{"formula": "FrNaSO4", "sg": "P21/m", "xc": "r2SCAN+SOC", "valence-band spin splitting Δv [meV]": 0.00, "k-linear spin-splitting coefficient of the valence band [eV Å]": 0.00, "conduction-band spin splitting Δc [meV]": 0.00, "conduction band spin splitting parameter αc [eV Å]": 0.00}
{"formula": "AgBiSBr2", "sg": "Cmcm, No. 63", "xc": "r2SCAN+SOC", "valence-band spin splitting Δv [meV]": 0.00, "k-linear spin-splitting coefficient of the valence band [eV Å]": 0.00, "conduction-band spin splitting Δc [meV]": 0.00, "conduction band spin splitting parameter αc [eV Å]": 0.00}
{"formula": "ternary skutterudite Rh2Ge3S3", "sg": "R-3, No. 148", "xc": "r2SCAN+SOC", "valence-band spin splitting Δv [meV]": 0.00, "k-linear spin-splitting coefficient of the valence band [eV Å]": 0.00, "conduction-band spin splitting Δc [meV]": 0.00, "conduction band spin splitting parameter αc [eV Å]": 0.00}
{"formula": "ordered SrSe0.5S0.5", "sg": "R3m, No. 160", "xc": "r2SCAN+SOC", "valence-band spin splitting Δv [meV]": 0.00, "conduction-band spin splitting Δc [meV]": 0.00}
{"formula": "Ca3P2 (calcium phosphide)", "sg": "Ia-3, No. 206", "xc": "r2SCAN+SOC", "valence-band spin splitting Δv [meV]": 0.00, "k-linear spin-splitting coefficient of the valence band [eV Å]": 0.00, "conduction-band spin splitting Δc [meV]": 0.00, "conduction band spin splitting parameter αc [eV Å]": 0.00}
{"formula": "marcasite-type iron diphosphide", "xc": "r2SCAN+SOC", "valence-band spin splitting Δv [meV]": 0.00, "k-linear spin-splitting coefficient of the valence band [eV Å]": 0.00, "conduction-band spin splitting Δc [meV]": 0.00, "conduction band spin splitting parameter αc [eV Å]": 0.00}
{"formula": "beta-molybdenum(VI) oxide", "xc": "r2SCAN+SOC", "valence-band spin splitting Δv [meV]": 0.00, "k-linear spin-splitting coefficient of the valence band [eV Å]": 0.00, "conduction-band spin splitting Δc [meV]": 0.00, "conduction band spin splitting parameter αc [eV Å]": 0.00}
{"formula": "Sn4SI6", "sg": "C2/m, No. 12", "xc": "r2SCAN+SOC", "valence-band spin splitting Δv [meV]": 0.00, "k-linear spin-splitting coefficient of the valence band [eV Å]": 0.00, "conduction-band spin splitting Δc [meV]": 0.00, "conduction band spin splitting parameter αc [eV Å]": 0.00}
{"formula": "Rb4Cd3Cl10", "sg": "I4/mmm, No. 139", "xc": "r2SCAN+SOC", "valence-band spin splitting Δv [meV]": 0.00, "k-linear spin-splitting coefficient of the valence band [eV Å]": 0.00, "conduction-band spin splitting Δc [meV]": 0.00, "conduction band spin splitting parameter αc [eV Å]": 0.00}
{"formula": "2H-LiNbSe2", "sg": "P63/mmc", "xc": "r2SCAN+SOC", "valence-band spin splitting Δv [meV]": 0.00, "k-linear spin-splitting coefficient of the valence band [eV Å]": 0.00, "conduction-band spin splitting Δc [meV]": 0.00, "conduction band spin splitting parameter αc [eV Å]": 0.00}
{"formula": "antiferrodistortive STO", "xc": "r2SCAN+SOC", "valence-band spin splitting Δv [meV]": 0.00, "k-linear spin-splitting coefficient of the valence band [eV Å]": 0.00, "conduction-band spin splitting Δc [meV]": 0.00, "conduction band spin splitting parameter αc [eV Å]": 0.00}
{"formula": "VSbO2F6", "sg": "P-1", "xc": "r2SCAN+SOC", "valence-band spin splitting Δv [meV]": 0.00, "k-linear spin-splitting coefficient of the valence band [eV Å]": 0.00, "conduction-band spin splitting Δc [meV]": 0.00, "conduction band spin splitting parameter αc [eV Å]": 0.00}